First-principles data

r²SCAN run on Co3 V2 Zn1 in P4/mmm, No. 123 finished: elastic constant (C11) = 284 GPa, elastic constant (C12) = 156 GPa, elastic constant (C13) = 142 GPa, elastic constant (C33) = 267 GPa, elastic constant (C44) = 115 GPa, elastic constant (C66) = 153 GPa